Computed values

EAM (force field) gives fcc Cu a modulus of rigidity (Hill average) of 48.58 GPa, an isotropic Young's modulus in the Voigt–Reuss–Hill (VRH) scheme of 130.5 GPa, a C11 of 170.4 GPa, a C12 of 123.1 GPa, a C44 of 78.28 GPa and a Voigt-Reuss-Hill Poisson ratio ν_VRH of 0.343. When Cu (Fm-3m) is measured, the shear modulus is 46 GPa (99.90% pure), the Young's modulus is 129.8 GPa (fcc), the C11 is 168.3 GPa (single crystal, 298 K), the C12 is 122.1 GPa (single crystal, 298 K), the C44 is 75.3 GPa (cubic, single crystal, 298 K, adiabatic) and the Poisson's ratio is 0.35 (annealed).